Task: estimate the GGA-PBEsol result for Hf2ZrSi3N8 (P1, no. 1).
Answer: volume 11.6 Å³/atom